formula  theory  remark  result
monoclinic arsenic telluride (001)/rhombohedral RbLaO2 (10-14)  r²SCAN+rVV10  -  work of separation 0.512 J/m²; shortest distance across 1.78 Å; interface dipole 1.77 eV
P-3m1 Pr2O2S(01-11) on Pnnm RuP2(010)  r²SCAN+rVV10  -  work of separation 0.817 J/m²; shortest distance across 1.61 Å; interface dipole -1.43 eV
Pnma NdRhO3(100) on Fd-3m Si(110)  r²SCAN+rVV10  -  work of separation 3.43 J/m²; shortest distance across 1.67 Å; interface dipole -1.02 eV
monoclinic HZO (001) [ferroelectric hafnia (100)]/rhombohedral Bi2Te2S (0001)  r²SCAN+rVV10  -  work of separation 0.318 J/m²; shortest distance across 3.17 Å; interface dipole 0.306 eV
face-centered cubic silver (111)/hexagonal LaGa2 (0001)  r²SCAN+rVV10  -  work of separation 2.08 J/m²; shortest distance across 2.58 Å; contact potential 0.185 eV
trigonal tin disulfide (0001)/tetragonal silver aluminum sulfide (110)  r²SCAN+rVV10  -  work of separation 0.175 J/m²; shortest distance across 2.99 Å; interface dipole -0.247 eV
rhombohedral arsenic (0001)/cubic potassium hexafluorosilicate (111)  r²SCAN+rVV10  this method failed a lab check: work of separation  work of separation 0.195 J/m²
cubic potassium bromide (100)/cubic boron nitride (110)  r²SCAN+rVV10  -  work of separation 0.249 J/m²; shortest distance across 3.14 Å; interface dipole -0.192 eV